First-principles data

| crystal | space group | case | functional | result |
|---|---|---|---|---|
| Ag2BGaSSe3 | #1 | (001) plane strained biaxially by +2%, remaining dimensions unchanged | hybrid DFT (HSE06) | calculated Eg^dir 2.007 eV |
| H4La2Te | #166 | - | DFT-LDA | calculated electronic band gap 1.7 eV |